Computed values

crystal & space group & functional & remark & ΔH_f [eV per atom] & lab value \\
\hline
diphosphorus trisulfide & P21/c, monoclinic & r2SCAN & doubtful: it includes the strain energy of another functional's geometry & -0.20 & P2S3 (phase not stated): formation enthalpy = -19.2 kcal/mol, or -0.167 eV/atom (relative to white phosphorus) \\